Computed values

* Cu4PtLa [P-6m2]: PET-OMAD-S (machine-learned potential) bulk modulus 117 GPa
* Ag4AlTa [F-43m]: PBEsol bulk modulus 133 GPa
* PdY2Te [R3m]: PBEsol bulk modulus 69 GPa
* GaAsSiSe [P3m1]: SevenNet-l3i5+D3(BJ) (machine-learned potential) bulk modulus 39 GPa